Within r²SCAN+D3(BJ), a neutral O interstitial in InGa2Al3N6 in Cm (36-atom cell, from the pure elements) (remark: doubtful: it includes the strain energy of another functional's geometry) is found to have an E$_{form}$ of 1.11 eV.
A neutral P-on-As antisite defect in Al$_{2}$Ga$_{2}$P$_{3}$As in #38 (32-atom supercell, elemental reference states) was studied in PBEsol, where its E$_{form}$ equals -0.28 eV.
A neutral C interstitial in Hf5C4N in R-3m (30-atom cell, from the pure elements) was studied in r2SCAN, where its E$_{form}$ equals 4.43 eV.
A neutral I vacancy (site 2 of 4) in La$_{3}$Cs$_{3}$Si$_{2}$I$_{4}$ in #9 (24-atom supercell, elemental reference states) was studied in PBE, where its E$_{form}$ equals 3.52 eV.
A neutral N vacancy in a sheet of ZrNCl (24-atom cell, from the pure elements) was studied in PET-OMat-S (machine-learned potential), where its E$_{form}$ equals 3.15 eV.
Within rev-vdW-DF2, a neutral Ta-on-Mo antisite in TaMoTe4 in P-6m2 (24-atom cell, from the pure elements) is found to have an E$_{form}$ of -0.21 eV.
A neutral H vacancy in δ-TiH2 in Fm-3m (48-atom cell, Ti-rich) was studied in r²SCAN+rVV10 (remark: doubtful: it includes the strain energy of another functional's geometry), where its E$_{form}$ equals -0.05 eV.
A neutral O interstitial defect in hafnium phosphide Hf$_{3}$P$_{2}$ in #62 (40-atom cell, Hf-rich growth conditions) was studied in MACE-MPA-0 (machine-learned potential), where its E$_{form}$ equals -4.44 eV.
Within MACE-MPA-0 (machine-learned potential), a neutral O vacancy (next to 1 Ge and 2 Ti) in GeTiO$_{4}$ in #65 (24-atom supercell, elemental reference states) is found to have an E$_{form}$ of 4.47 eV.
A neutral Y vacancy in yttrium boride YB$_{6}$ in #221 (28-atom cell, B-rich growth conditions) was studied in PBE (remark: doubtful: it includes the strain energy of another functional's geometry), where its E$_{form}$ equals -0.02 eV.
A neutral C vacancy in Hf$_{2}$CN in #166 (28-atom supercell, elemental reference states) was studied in r2SCAN, where its E$_{form}$ equals 2.57 eV.
Within PBE, a neutral Al vacancy (next to 1 As and 3 P) in Al2PAs in R3m (under +1.2% of biaxial strain in the (0001) plane ({111} on the underlying cubic axes), 52-atom cell, from the pure elements) (remark: doubtful: it includes the strain energy of another functional's geometry) is found to have an E$_{form}$ of 4.61 eV.
A neutral O vacancy (site 1 of 4) in zirconium titanium oxide ZrTi$_{3}$O$_{8}$ in #3 (24-atom supercell, elemental reference states) was studied in MACE-MPA-0 (machine-learned potential), where its E$_{form}$ equals 5.29 eV.
A neutral Si vacancy (site 1 of 5) in W$_{4}$GeSi$_{7}$ in #38 (24-atom supercell, elemental reference states) was studied in PET-MAD-S 1.6 (machine-learned potential), where its E$_{form}$ equals 1.72 eV.
A neutral Cu vacancy in copper aluminum telluride CuAlTe$_{2}$ in #164 (36-atom supercell, elemental reference states) was studied in PBEsol, where its E$_{form}$ equals -0.39 eV.
Within PBE, a neutral Ir vacancy in Ir-Cu-Al compound IrCuAl$_{4}$ in #97 (24-atom supercell, elemental reference states) (remark: doubtful: it includes the strain energy of another functional's geometry) is found to have an E$_{form}$ of 2.43 eV.
Within r2SCAN, a neutral As interstitial in indium gallium arsenide In$_{2}$GaAs$_{3}$ in #119 (30-atom supercell, elemental reference states) (remark: doubtful: it includes the strain energy of another functional's geometry) is found to have an E$_{form}$ of 3.01 eV.
A neutral Ca-on-Sn antisite defect in calcium tin selenide Ca$_{3}$SnSe$_{4}$ in #47 (32-atom supercell, elemental reference states) was studied in SevenNet-0+D3(BJ) (machine-learned potential), where its E$_{form}$ equals -3.41 eV.
Within SevenNet-l3i5 (machine-learned potential), a neutral Si-on-N antisite defect (site 2 of 4) in ZnMgSi$_{2}$N$_{4}$ in #4 (32-atom supercell, elemental reference states) is found to have an E$_{form}$ of 6.47 eV.
A neutral Hg vacancy in Hg-In compound HgIn in #166 (32-atom cell, Hg-rich growth conditions) was studied in PBE (remark: doubtful), where its E$_{form}$ equals 0.22 eV.
Within r²SCAN+rVV10, a neutral S vacancy in MnSbS$_{3}$ in #148 (30-atom supercell, elemental reference states) (remark: doubtful: it includes the strain energy of another functional's geometry) is found to have an E$_{form}$ of 0.56 eV.
A neutral Ti-on-Pt antisite (next to 3 Ge, 1 Si and 4 Ti) in Ti2Pt2GeSi in R3m (24-atom cell, from the pure elements) was studied in PBE (remark: doubtful: it includes the strain energy of another functional's geometry), where its E$_{form}$ equals 4.62 eV.
A neutral Hf vacancy in HfTaNb2N4 in Pmm2 (32-atom cell, from the pure elements) was studied in LDA, where its E$_{form}$ equals 3.28 eV.
Within r²SCAN+rVV10, a neutral H interstitial defect in phoenicochroite (Pb$_{2}$CrO$_{5}$) (32-atom supercell, elemental reference states) (remark: doubtful: it includes the strain energy of another functional's geometry) is found to have an E$_{form}$ of 0.07 eV.
Within r2SCAN, the neutral Au_Al defect in lithium gold aluminum arsenide (Li₂AuAlAs₂) in No. 160 (24-site supercell, all Δμ = 0 relative to the elemental phases) (remark: doubtful: it includes the strain energy of another functional's geometry) is found to have an E$_{form}$ of 0.38 eV.
Within PBEsol, a neutral As vacancy (site 4 of 4) in gallium aluminum arsenide Ga$_{3}$AlAs$_{4}$ in #156 (32-atom supercell, elemental reference states) is found to have an E$_{form}$ of 2.97 eV.
Within PET-OMat-S+D3(BJ) (machine-learned potential), a neutral Al vacancy (site 1 of 3) in indium aluminum oxide InAl$_{3}$O$_{6}$ in #146 (40-atom supercell, elemental reference states) is found to have an E$_{form}$ of 11.63 eV.
A neutral O vacancy (next to 1 Ge and 2 Sn) in SnGeO$_{4}$ in #30 (24-atom supercell, elemental reference states) was studied in PBEsol+D3(BJ) (remark: doubtful: it includes the strain energy of another functional's geometry), where its E$_{form}$ equals 3.99 eV.
A neutral Se vacancy in a sheet of GeSe2 (36-atom cell, Ge-rich) was studied in PBE, where its E$_{form}$ equals -0.43 eV.
Within MACE-MPA-0 (machine-learned potential), a neutral Ti-on-Sc antisite defect in scandium titanium nitride ScTiN$_{2}$ in #166 (28-atom supercell, elemental reference states) is found to have an E$_{form}$ of 0.45 eV.
Within PBE, a neutral F vacancy (site 1 of 2) in Ta$_{2}$O$_{2}$F$_{3}$ in #15 (28-atom supercell, elemental reference states) is found to have an E$_{form}$ of 5.87 eV.
A neutral In vacancy (site 1 of 2) in indium aluminum phosphide InAlP$_{2}$ in #156 (32-atom supercell, elemental reference states) was studied in PBE (remark: doubtful), where its E$_{form}$ equals 3.62 eV.